DFT results

Task: estimate the HSE06@PBE result for trigonal ordered GaTe0.25Se0.75 (space group P-3m1).
Answer: computed direct band gap 1.343 eV

Q: What does HSE give for ThPtSn (space group F-43m)?
A: The computed direct band gap is 1.265 eV.

Task: estimate the HSE06@PBE result for tetragonal CaH2GeO4 (space group I-42d).
Answer: computed energy band gap 6.20 eV

Q: What does GGA-PBEsol give for wurtzite CdTe (space group P63mc)?
A: The CBM effective mass is 0.06 m₀.
As measured, CdTe (zincblende, F-43m) has an electron mass of 0.096 m_e (298 K).